Calculated properties

* tetragonal Pt8 Rh1 (space group I4/mmm): optB86b-vdW (remark: doubtful: it includes the strain energy of another functional's geometry) formation energy from the elements 0.00 eV atom⁻¹
* V4CrMo4 (space group C2/m): DFT-PBEsol formation energy from the elements -0.10 eV atom⁻¹